Formula  Functional  Remark  Reaction barrier measured from the adsorbed reactant [eV]
the reaction SiHI* → SiI* + H* on Si-terminated tetragonal WSi2(112)  RPBE//rev-vdW-DF2  the barrier may be too low, as DFT didn't follow the whole path  0.58
AlH(CH3)2Cl(ads) → Al(CH3)2Cl(ads) + H(ads) on Al-terminated RuAl(100)  RPBE//rev-vdW-DF2  -  0.60